Simulation summary

r2SCAN gives Ti3Fe2Cu (P4/mmm) a mean spins by Hirshfeld partitioning (Fe) of 1.43 μB.
r2SCAN gives Sc12Co6Sb (Im-3) a mean spins by Hirshfeld partitioning (Co) of 0.62 μB.
r2SCAN gives cubic CuCo$_6$La$_{12}$ (Im$\bar{3}$, No. 204) a mean spins by Hirshfeld partitioning (Co) of 0.79 μB.
r2SCAN predicts that cubic ZnIrCoTi (F$\bar{4}$3m, No. 216) has a mean spins by Hirshfeld partitioning (Co) of 1.12 μB.
r2SCAN gives Ti6MnAl2 (P-62m) a mean spins by Hirshfeld partitioning (Mn) of 2.18 μB.
r2SCAN gives monoclinic FeNi$_2$Se$_4$ (C2/m, No. 12) a mean spins by Hirshfeld partitioning (Fe) of 3.28 μB.
r2SCAN predicts that cubic InFeTa$_6$ (Pm$\bar{3}$, No. 200) has a mean spins by Hirshfeld partitioning (Fe) of 2.41 μB.
r2SCAN gives tetragonal AuFeTi$_2$ (P4/mmm, No. 123) a mean spins by Hirshfeld partitioning (Fe) of 1.88 μB.
r2SCAN gives cubic AlMnTa$_6$ (Pm$\bar{3}$, No. 200) a mean spins by Hirshfeld partitioning (Mn) of 2.83 μB.
r2SCAN predicts that hexagonal FeV$_3$Nb$_2$ (P6$_3$/mmc, No. 194) has a mean spins by Hirshfeld partitioning (Fe) of 1.66 μB.
r2SCAN gives cubic BiCo$_6$La$_{12}$ (Im$\bar{3}$, No. 204) a mean spins by Hirshfeld partitioning (Co) of 0.76 μB.
r2SCAN predicts that tetragonal PdRh$_2$V (P4/mmm, No. 123) has a mean spins by Hirshfeld partitioning (V) of 0.87 μB.